Calculations on Ta6O13(TeO3)2 (space group P63/m) with r2SCAN+rVV10 yield a field gradient Vzz (Ta) of 29.2 ×10²¹ V/m², a field gradient's asymmetry (Ta) of 0.62, a quadrupole coupling size (Ta) of 2241 MHz, a highest NQR line (Ta) of 460 MHz, a field gradient Vzz (Te) of -47.9 ×10²¹ V/m² and a field gradient's asymmetry (Te) of 0.00.